Computed values

Crystal	Symmetry	System	Theory	Remark	Result
GeSb<sub>2</sub>STe<sub>3</sub>	-	isolated sheet	r2SCAN meta-GGA	doubtful	VBM depth below vacuum 5.1 eV
Sn<sub>2</sub>PdAgNi<sub>4</sub>	R3m	-	PET-OMat-S (machine-learned potential)	without LO-TO splitting	highest-frequency Γ mode without LO–TO splitting 199 cm^-1
Ga<sub>2</sub>NP	P3m1	ε<sub>biax</sub> = -3.6% in the (0001) plane	GGA-PBEsol	-	theoretical band-gap energy 0.0 eV
Al<sub>6</sub>N<sub>3</sub>PAs<sub>2</sub>	Cm	-1.5% [001] uniaxial strain	revPBE+D3(BJ)	-	volume per atom 15 A^3/atom
TiInCs<sub>2</sub>H<sub>6</sub>	Fm-3m	-	MACE-MPA-0 (machine-learned potential)	without LO-TO splitting	highest-frequency Γ mode without LO–TO splitting 1169 cm^-1
Sc<sub>2</sub>Se<sub>2</sub>Te	-	isolated sheet	GGA-PBE	-	electron affinity χ 4.6 eV
rock-salt cadmium telluride	-	-0.75% [110] uniaxial strain	GGA-PBEsol	-	near-Fermi-level density of states (DOS, window half-width ≈ 0.2 eV) 0.436 states/eV per atom; mean Fermi velocity ⟨v<sub>F</sub>⟩ 5.802 10⁵ m/s; E(ε) − E(0) 0.251 meV/atom; applied uniaxial stress (σ > 0 for tension) -0.366 GPa
ordered Ga<sub>0.8</sub>Al<sub>0.2</sub>Sb	I-4m2	-	GGA-PBE	-	formation energy -0.2 eV atom⁻¹
ordered Mg<sub>0.5</sub>Zn<sub>0.5</sub>Te	P3m1	ε<sub>biax</sub> = +4.5% in the (11-20) plane	revPBE	-	E(ε) − E(0) 26.88 meV/atom; direction-averaged in-plane stress σ<sub>ip</sub> (positive for tension) 2.838 GPa
WZ indium arsenide	-	-	GFN1-xTB (tight binding)	-	lowest optical-branch frequency at the BZ center (negative for an imaginary mode) 15.30 cm^-1
Cu<sub>2</sub>Na<sub>3</sub>F<sub>5</sub>	I4/mmm	-	SevenNet-l3i5 (machine-learned potential)	doubtful: it relaxed to a cell whose proportions differ from the given one's by over 8%	formation energy -2.0 eV atom⁻¹
ordered Ge<sub>0.8</sub>Si<sub>0.2</sub>	Imma	ε<sub>biax</sub> = -2% in the (010) plane	GGA-PBEsol	-	volume per atom 21 A^3/atom